Computed values

With r2SCAN with half a core hole, we obtain for an O atom (neighbours Ga at 1.88 Å (which has 5 O), Ga at 1.89 Å (5 O), In at 2.21 Å (6 O)) in a-InGaZnO (In:Ga:Zn = 2:3:1) (defect-free, quenched sample 6, 1 eV broadening, energy scale calibrated to ZnO's measured peak) (remark: such values missed their lab check; a learned potential made the glass) an oxygen K-edge XAS onset (0.25 Mb cross-section threshold) of 532.34 eV, an O K-edge XAS centroid (528–548 eV) of 538.98 eV, a photon energy of the 1st of 3 absorption maxima at the oxygen K edge of 534.5 eV, an energy of the 2nd of 3 peaks in the O K-edge XANES of 537.1 eV and a hν at O K-edge XAS peak 3 of 3 of 540.7 eV. Calculations on platinum substituting for silicon (Pt_{Si}) in 3C-CSi in F-43m (3C polytype, charge +1, spin 1/2, about C1 symmetry, nucleus: Si with 4 C at 1.88 Å, 3.1 Å from the atom with the most spin) with DD-PBE0 on HSE06 geometries (remark: the isotropic part lacks core polarization) yield a ²⁹Si a_iso of 11.9 MHz and an A_dip(²⁹Si) (A∥ = A_iso + 2A_dip) of 0.26 MHz. With PBEsol ΔSCF on r2SCAN+rVV10 geometries, we obtain for a surface Ir atom (bonded to 9 Ir, and to Br of the adsorbate; 1.2 Å below the adsorbate-free surface's top heavy atom; one of 2 alike) beside intact adsorbed TiBr4 on O-covered Ir(111) (0.25 ML, fcc sites, 2×2) (coverage 0.98 per nm²) (remark: its lab check passed, but had no case like this; at best metastable, as a reacted form is lower; a bond of the surface opens) an EB(Ir 4f7/2) (EF = 0, calibrated to one experimental line) of 60.46 eV and a ΔBE(Ir 4f7/2) vs. the substrate peak of -0.35 eV. With r2SCAN molecular dynamics, we obtain for the recoil ejection of F from the surface of initially bare Ge(100), with buckled dimers (p(2×2)), then modified (added F: 6.3 per nm²) (kick along the outward normal to the F atom, which has 1 F-Ge bond to the surface and is outermost, 1.28 nm² cell at 0 K, one trajectory after a recoil of 5.165 eV) a restoring force on F at 7.84 fs of 3.55 eV/Å, a restoring force on F at 17.69 fs of 2.60 eV/Å, a restoring force on F at 30.83 fs of 1.21 eV/Å, a restoring force on F at 47.7 fs of 0.58 eV/Å and a restoring force on F at 67.21 fs of 0.32 eV/Å. Calculations on an O vacancy with added Cl near the interface of SiO2 on the polar faces of GaN (0.7 Å into the amorphous SiO2 from interface 1, the Ga face, (0001), of GaN against SiO2) with r2SCAN (remark: one site in one model; one charge is only metastable; the same calculation in HSE06 missed its lab check) yield a thermodynamic charge-state transition energy (+1/0) from the valence band top of GaN of 2.37 eV. Calculations on the reactant complex of the gas-phase ligand exchange Al(CH3CH(CH3)O)(CH3)2 + SiCl(CH3)3 → Al(CH3CH(CH3)O)(CH3)Cl + Si(CH3)4 (singlet) with PW6B95-D3(BJ)//ωB97X-D3(BJ) (remark: not checked against measurements) yield a relative enthalpy at 298 K (vs. separated reactants) of -39.6 kJ mol⁻¹. With a mean-field microkinetic model on rev-vdW-DF2 (worse than guessing on published processes), we obtain for [RhCl(PF3)2]2 + N2H4 thermal ALD of Rh on an Rh(111) substrate (doses: 10 Pa for 2 s then 100 Pa for 10 s, with 5 s purges) (remark: this model missed its lab check; unlimited, CVD-like growth from an endless supply of gas, with solid Rh2P favoured; not yet steady) a net Rh growth per cycle at 400 °C of 2.1 atoms/nm². With rev-vdW-DF2, we obtain for the reaction HCHO* → CH2* + O* on Ru(0001) precovered with 1.3 dmbd per nm² (1.59 nm² cell, dmbd: 2,3-dimethylbutadiene) (remark: this method missed its lab check on clean surfaces' barriers) a transition-state energy relative to the adsorbed reactant of 0.91 eV and an Ea,rev (from separately adsorbed products) of 2.02 eV. Calculations on the recoil ejection of O from the surface of bare wurtzite ZnO(10-10) (kick 50° from the outward normal at a random open azimuth to the O atom, which has 3 O-Zn bonds to the surface and is outermost, 1.34 nm² cell at 0 K, one trajectory after a recoil of 9.661 eV) with r2SCAN molecular dynamics (remark: may be off, as the trajectory didn't conserve energy well) yield a ΔPE at 7.75 fs of 1.57 eV, a ΔPE at 15.37 fs of 3.27 eV, a ΔPE at 25.42 fs of 4.90 eV, a ΔPE at 36.67 fs of 5.55 eV, a ΔPE at 52.91 fs of 5.93 eV and a ΔPE at 74.55 fs of 6.24 eV. With r2SCAN on r2SCAN+rVV10 geometries, we obtain for a Cl atom (in Cl2Sb; bonded to Sb; accepting an H bond from O; one of 2 alike) of the adsorbed product of the step O-H* + SbCl3 → O-SbCl2* + HCl on hydroxylated α-Al2O3(0001), with 15.3 bridging OH per nm² (coverage 0.73 per nm²) (remark: the product may have lower forms) a ground-state Bader charge of Cl of -0.63 e and an initial-state Cl 2p3/2 CLS range over like atoms (max − min) of 0.15 eV. With r2SCAN ΔSCF on r2SCAN+rVV10 geometries, we obtain for an F atom (in CF; bonded to C) of reacted CF2 (split into CHFO (with OH from the slab, on Zr) and F (on Zr)) on surface-hydroxylated m-ZrO2(-111) (4.5 OH_br/nm²) (coverage 0.75 per nm²) (remark: not checked against measurements; other products may be lower; less sure, as electrons probably drifted into a level that the hole pulls down) an EB(F 1s) − EB(F 1s, F bonded to C in CF2 gas) of -2.07 eV and a final-state contribution to the F 1s core-level shift relative to F bonded to C in gas-phase CF2 of -2.08 eV. With binary-encounter-Bethe (BEB) theory on G0W0 levels//ωB97X-D3(BJ), we obtain for gaseous SnHI (name: hydridoiodotin) (remark: not checked against measurements) a total electron impact ionisation cross-section at 10 eV of 0.361 Å², a total electron impact ionisation cross-section at 12 eV of 1.93 Å², a total electron impact ionisation cross-section at 15 eV of 4.23 Å², a total electron impact ionisation cross-section at 20 eV of 7.10 Å², a total electron impact ionisation cross-section at 30 eV of 10.1 Å² and a total electron impact ionisation cross-section at 50 eV of 11.2 Å². Calculations on a Ga atom (bonded to 5 O; 3.88 Å from the defect) at an O vacancy (charge 0; the missing O was bonded to 3 Ga; nearest metals Ga at 1.5 Å, Ga at 1.6 Å, Ga at 2.2 Å, Ga at 3.1 Å and Zn at 3.5 Å) in amorphous Ga-Zn oxide (Ga:Zn = 5:1) with LAK on r2SCAN geometries (remark: such values missed their lab check; a learned potential made the glass) yield a ⁷¹Ga QCC (C_Q) of -18.6 MHz. With HSE06, we obtain for strontium substituting for gallium (Sr_{Ga}) in GaInO4Zn in R3m a distance between Sr and its nearest neighbor O in the +1 charge state of 2.27 angstrom and a Sr off-site displacement, q = +1 of 0.37 angstrom. With r2SCAN, we obtain for a Zn atom (bonded to 4 O; 3.85 Å from the defect) at interstitial H (charge +1; as a hydroxyl; nearest metals Ga at 2.4 Å, Zn at 2.5 Å, Ga at 2.6 Å, Zn at 3.1 Å and Zn at 3.1 Å) in a-GaZnO (Ga:Zn = 1:1) (remark: such values missed their lab check; a learned potential made the glass; includes a lasting rearrangement of the glass) a zinc-67 quadrupolar coupling C_Q of -31.2 MHz and a quadrupole asymmetry parameter η of 0.41. Calculations on the reaction Al-N + H2S → Al-SH + H-N of one molecule with one Al-N bond in amorphous AlN (lowest found in a search over such bonds) with r2SCAN on r2SCAN+rVV10 geometries (remark: barely checked against measurements; a learned potential made the glass; probably about 0.2 eV too low, to judge by coupled cluster on molecules; the search is unsure in glasses with a metal; the molecule may have easier ways to react; the attacked bond doesn't fully break) yield a transition-state energy relative to the gas-phase molecule and pristine glass of 2.30 eV. With HSE06, we obtain for a defect pair of tantalum substituting for hafnium and fluorine substituting for oxygen (Ta_{Hf}–F_{O}) in HfO4Zr in Pc (polar orthorhombic phase, Hf and Zr in alternate (001) planes, charge -1, spin 1/2, on the O site with 2 Hf and 2 Zr at a mean 2.19 Å, about C1 symmetry, nucleus: O with 2 Zr at 2.04 to 2.21 Å and 1 Hf at 2.11 Å, 3.56 Å from the atom with the most spin) (remark: this charge is never the stable one) an isotropic hyperfine interaction with the oxygen-17 nucleus of -9.04 MHz, an anisotropic part b of the ¹⁷O hyperfine interaction (A∥ = a_iso + 2b) of -2.75 MHz, a ¹⁷O quadrupole coupling constant of 1.35 MHz, a η of 0.75, a Voronoi atomic spin population ρ of 0.036 electrons and a s-orbital spin population in the atom's PAW sphere of 0.001 electrons. With HSE06 on r2SCAN geometries, we obtain for an O atom (bonded to 3 Ga; 2.95 Å from the defect) at interstitial H (charge +1; as a hydroxyl; nearest metals Ga at 2.5 Å, Ga at 2.6 Å, Ga at 2.7 Å, Zn at 2.9 Å and Ga at 2.9 Å) in a-GaZnO (Ga:Zn = 2:1) (remark: such values missed their lab check; a learned potential made the glass; includes a lasting rearrangement of the glass) a ¹⁷O quadrupolar coupling constant C_Q of 6.25 MHz. With HISS, we obtain for Si on C's site near the interface of nitrided SiO2 on the polar faces of 4H-SiC (0.4 Å into the 4H-SiC from interface 2, the C face, (000-1), of 4H-SiC against nitrided SiO2, at a site bonded to 1 O + 3 Si) (remark: one site in one model; includes a wider rearrangement of the stack; not converged with the cell's size; the same calculation in HSE06 missed its lab check) an Et − Ev (+2/+1), 4H-SiC of 0.04 eV. Calculations on a vacancy on the Ga site near the interface of Si3N4 on both polar surfaces of Al0.25Ga0.75N (0.7 Å into the Al0.25Ga0.75N from interface 1, the metal face, (0001), of Al0.25Ga0.75N against Si3N4, at a site bonded to 4 N) with HISS (remark: one site in one model; the same calculation in HSE06 missed its lab check) yield a thermodynamic charge-state transition energy (-1/-2) from the valence band top of Al0.25Ga0.75N of 2.82 eV and a thermodynamic charge-state transition energy (-2/-3) from the valence band top of Al0.25Ga0.75N of 3.36 eV. With ωB97X-D3(BJ), we obtain for the product complex (PC) for the ligand exchange RhCl(CO)2(g) + BBr3(g) → RhBr(CO)2(g) + BBr2Cl(g) (singlet) a relative entropy at 298 K and 1 bar (vs. separated reactants) of -179.1 J/(mol K), a Rh–Br bond length (additional bond between the reactants) of 2.48 angstrom, a Mayer bond order (MBO) of the additional Rh–Br bond linking the reactants of 0.55 and a sum of Hirshfeld atomic charges Σq over the fragment from reactant 1 of 0.10 e. With r2SCAN, we obtain for ZnO (P63mc) with Tl on 6.25% of the Zn sites (2.6×10²¹ cm⁻³) (periodic array of neutral dopants, at the undoped r2SCAN lattice) (remark: not checked against measurements) a mean lattice strain Δa/a on cell relaxation of 1.074 %, a (c − c₀)/c₀ expected on cell optimisation of 1.410 %, a strain ⊥ c expected on cell optimisation of 0.906 %, a dopant lattice expansion coefficient β = (Δa/a)/N of 4.06 Å^3 and a calculated ΔEg from dopant-induced strain only of -0.054 eV. Calculations on the gas-phase dissociation Cu(OH)(iPr-amd)⁻ (rearranged) → Cu(OH) + iPr-amd⁻ (iPr-amd: N,N'-diisopropylacetamidinato) with ωB97M-V//ωB97X-D3(BJ) (remark: not checked against measurements; the double hybrid and the other functionals disagree) yield a dissociation energy at 0 K of 3.15 eV. With B3LYP-D4/C-PCM, we obtain for the first transition state in the aqueous cleavage of the Si-H bond of Si(SiH3)(OH)2-H (a cluster model of silicon) by HF with H3O⁺ (3 further explicit waters, etchant at 1 mol/L, its parts already together, associative path; at this point: Si-F forms and 3 H transfers) a length of the Si–H bond to the leaving group of 1.473 angstrom, an imaginary frequency magnitude of 163 1/cm, an interatomic distance r(Si-F) for the developing bond of 2.238 angstrom and an angle between the incoming and leaving groups at the reaction center of 80 degrees. Calculations on a defect pair of germanium substituting for yttrium and calcium substituting for yttrium (Ge_{Y}–Ca_{Y}) in C-type O3Y2 (charge +2, spin 1, on the Y site with 6 O at a mean 2.28 Å and the Y site with 6 O at a mean 2.28 Å, about C1 symmetry, nucleus: O with 4 Y at 2.20 to 2.36 Å, 2.76 Å from the atom with the most spin) with r2SCAN on HSE06 geometries yield a ¹⁷O quadrupole coupling constant of 1.23 MHz and a Voronoi atomic spin population ρ of 0.091 electrons. Calculations on the band of the symmetric Si-N stretch of N bonded to Hf and two Si (one mode per cell) at the reacting site before the step N-H* + N-Hf(NH2)3* → (N)2Hf(NH2)2* + NH3 (earlier: HfCl4 binds at N-H and loses Cl as HCl, then NH3 replaces the grafted group's Cl with NH2, releasing HCl (three times)) on β-Si3N4(0001) with 6.0 NH2 and 6.0 NH per nm² (1.5 nm² cell) with rev-vdW-DF2 (remark: not checked against measurements) yield an IR intensity per cell from the dynamic dipole normal to the surface of 51 km/mol. With r2SCAN + T-matrix and Boltzmann transport, we obtain for chromium on a lattice site (Cr_{C}) in cubic diamond (C) (charge -1, 1 unpaired electron, no free-carrier scattering, 1e20 defects/cm³) (remark: this method missed its lab check on dopants that give free carriers; leaves out scattering by the defect's spin or reorientation; rough, as its electronic state depends on the k-points) an average phonon-defect relaxation rate 1/τ at 4 THz, mass mismatch only of 0.58 ns⁻¹, an average phonon-defect relaxation rate 1/τ at 6 THz, mass mismatch only of 4.2 ns⁻¹, an average phonon-defect relaxation rate 1/τ at 8 THz, mass mismatch only of 24 ns⁻¹, an average phonon-defect relaxation rate 1/τ at 12 THz, mass mismatch only of 360 ns⁻¹, an average phonon-defect relaxation rate 1/τ at 16 THz, mass mismatch only of 97 ns⁻¹ and an average phonon-defect relaxation rate 1/τ at 24 THz, mass mismatch only of 74 ns⁻¹. With HSE06 on r2SCAN geometries, we obtain for an In atom (bonded to 6 O; 3.26 Å from the defect) at interstitial H (charge +1; as a hydroxyl; nearest metals In at 2.5 Å, In at 2.7 Å, In at 2.7 Å, In at 2.8 Å and In at 2.9 Å) in a-InGaO (In:Ga = 2:1) (remark: such values missed their lab check, which had only other elements; a learned potential made the glass) a ¹¹⁵In quadrupole coupling C_Q (eQV_zz/h) of 220 MHz. With LAK on r2SCAN geometries, we obtain for an O atom (of a hydroxyl; neighbours Zn at 1.97 Å (which has 4 O), Zn at 2.07 Å (4 O), In at 2.34 Å (6 O); H at 0.993 Å; 0.99 Å from the defect) at interstitial H (charge +1; as a hydroxyl; nearest metals Zn at 2.3 Å, Zn at 2.4 Å, Zn at 2.5 Å, Zn at 2.6 Å and In at 2.8 Å) in a-InGaZnO (In:Ga:Zn = 1:3:6) (remark: such values missed their lab check; a learned potential made the glass; includes a lasting rearrangement of the glass) a ¹⁷O quadrupolar coupling constant C_Q of -4.50 MHz and a quadrupole asymmetry parameter η of 0.27. Calculations on an unsupported Ø 0.87 nm nanowire with [0001] axial orientation, made of NbSi2 in P6222 (27 atoms per repeat, as Nb9Si18, 300 K, current along the wire) with RPBE on rescaled r2SCAN geometries (remark: not checked against measurements; partly reconstructed from the ideal cut; functionals differ widely on its moments; very sensitive to the Fermi level) yield a conductance in the ballistic limit of 1.48 G₀, a G_ballistic/A of 0.188 ×10¹⁵ S/m², an area-normalized ballistic conductance relative to bulk of 0.553 and a relative conductivity σ/σ_bulk (constant-τ approximation, same τ for both) of 0.126. Calculations on a Ga atom (bonded to 4 O at 1.83 to 1.88 Å) in a-GaZnO (Ga:Zn = 1:2) (defect-free, quenched sample 5) with r2SCAN with semicore states (remark: such values missed their lab check; a learned potential made the glass) yield a ⁷¹Ga QCC (C_Q) of 16.8 MHz. With DD-RSH-CAM, we obtain for a palladium interstitial (Pd_{i}) in α-Ga2O3 in R-3c (remark: a lower state may be missing; less sure for a partly filled d or f shell; the host's gap may be too wide; the guest may have taken a host atom's site; this method missed its lab check) an ε(+4/+3) − Ev of 2.26 eV and an Ec − ε(+4/+3) of 3.64 eV.